Calculations on a (100)-oriented orthorhombic In-Al compound In5Al surface (Cmmm, #65) (d_slab = 10.1 Å) with HSE06 (remark: doubtful) yield a density of states within about 0.2 eV of the Fermi energy of 0.330 states/eV per atom.

Calculations on rhombohedral InZnAsTe (R3m, #160) with PBEsol yield a bulk modulus of 52 GPa.

With SevenNet-0 (machine-learned potential), we obtain for a zinc substitutional on beryllium (Zn_{Be}) in tetragonal BeCN2 (I-42d, #122) (site fraction 1/12) an energy of substitution of 1.57 eV.

With HSE06, we obtain for a gallium substitutional on tin (Ga_{Sn}) in tetragonal strontium magnesium tin silicide (SrMg2SnSi) (I4mm, #107) (site fraction 1/5) an energy of substitution of 0.15 eV.

With HSE06, we obtain for a sulfur substitutional on chlorine (S_{Cl}) in tetragonal OsCs2O2Cl4 (I4/mmm, #139) (25% S substitution) a calculated widest band gap in the vicinity of the Fermi level of 1.965 eV, a calculated highest occupied to lowest unoccupied eigenvalue gap of 1.965 eV, a total magnetic moment per cell of 1 μB and a maximum atom-resolved spin moment of 0.446 μB.

Calculations on a cadmium substitutional on zinc (Cd_{Zn}) in cubic indium manganese zinc fluoride (In2MnZnF6) (Fm-3m, #225) (site fraction 1/4) with PBEsol yield a total magnetic moment per cell of 20 μB and a maximum atom-resolved spin moment of 4.315 μB.

Calculations on tetragonal yttrium iron chromium silicide (YFeCrSi2) (I-4m2, #119) with r2SCAN (remark: doubtful) yield a formation energy of -0.54 eV per atom.

Calculations on TeBiCl (Cmc21) with r2SCAN+D3(BJ) yield a cell volume per atom of 33.1 Å^3/atom.

Calculations on a scandium substitutional on niobium (Sc_{Nb}) in A15 IrNb3 (site fraction 1/24) with r2SCAN yield a density of states within about 0.4 eV of the Fermi energy of 0.649 states/eV per atom.

Calculations on PtBi2 (Pnnm) with HISS+SOC (remark: doubtful) yield a density of states within about 0.2 eV of the Fermi energy of 0.322 states/eV per atom.

Calculations on a neutral Se vacancy in GeSe2 (I-42d) (30-atom cell, Ge-rich) with PET-OMat-S (machine-learned potential) yield an E_f of 0.80 eV.

With PBEsol, we obtain for the neutral potassium vacancy (V_{K}) in orthorhombic potassium manganese selenide (K2MnSe2) (Ibam, #72) (30 atoms/cell) (remark: not the ground state) a mean outward relaxation of the nearest neighbours around the defect of -0.018 Å and a maximum host-atom displacement of 0.278 Å.